DFT results

HSE06 run on ZrSiO4 in I41/amd, Y on Zr's site next to Y on Zr's site finished: charge-state transition level (0/-1) referenced to the VBM = 0.51 eV, charge-state transition level (0/-1) under the CBM = 5.95 eV, charge-state transition level (-1/-2) referenced to the VBM = 0.75 eV, charge-state transition level (-1/-2) under the CBM = 5.70 eV